Simulation summary

PBE predicts that a neutral vacancy on the Si sublattice (V_{Si}) (site 3 of 6) in Si6CGe5 in #156 (36-atom supercell) has a mean outward shift of the defect site's first shell of neighbours of -0.324 Å and a largest shift of a host atom of 0.351 Å.
PBE gives a beta-NbNO(001) slab (7.7-Å-thick slab) an ionization energy of 6.63 eV.
PBEsol gives a (010)-oriented surface of Mg-Cu-Al compound MgCuAl2 in #63 (9.2-Å-thick slab) (remark: doubtful) a density of states within about 0.2 eV of the Fermi level of 0.409 states/eV per atom.
PET-OMat-S (machine-learned potential) predicts that the (11-20) surface of HfZrC2 in R-3m (6.6 Å film) has a surface energy of 3.11 J/m2.
PBEsol gives iron vanadium silicide (FeVSi2) in #4 a lattice constant a of 4.554 Å, a lattice constant b of 4.545 Å, a lattice constant c of 4.569 Å, a density of 5.724 g/cm³, a mean distance to the nearest neighbour of 2.303 Å and a β of the conventional cell of 91.61 °.
PET-OMat-S (machine-learned potential) predicts that BeCd2SSe2 in #44 has a volume of 23.8 Å³/atom.
PET-OMat-S (machine-learned potential) gives an In2AsSb(100) slab in #31 (9.1-Å-thick slab) a surface energy of 0.38 J/m2.
SevenNet-l3i5 (machine-learned potential) gives In3AlP3As in Cm a volume of 25.7 Å³/atom.